Task: estimate the SevenNet-0 (machine-learned potential) result for a 2D form of hexagonal GaTe (1L nanosheet) (remark: doubtful: it includes the strain energy of another functional's geometry).
Answer: formation energy -0.39 eV per atom